| Crystal | Symmetry | Theory | Remark | E_mix (ref. Pd₄SiGe₃ and Ni₄SiGe₃, both P21/m) [meV per atom] |
|---|---|---|---|---|
| Ni₃PdSiGe₃ | Pm, #6 | optB86b-vdW | doubtful: it includes the strain energy of another functional's geometry | 17.20 |